Simulation summary

When rhombohedral BaO3Ti (R3m) ((0001) biaxial strain, ε = -2%) is calculated with DFT-PBE, the theoretical minimum vertical band gap is 2.813 eV. In the lab, unstrained BaO3Ti (tetragonal, P4mm) shows a smallest direct gap of 3.05 eV (single crystal, 298 K, from k^2 extrapolation, optical absorption edge). We ran DFT-r2SCAN on a two-dimensional structure of Pt2S2Se4Ti (uniaxially strained by -1% along a shortest lattice vector) (remark: doubtful) and found that its VBM depth below vacuum is 5.73 eV.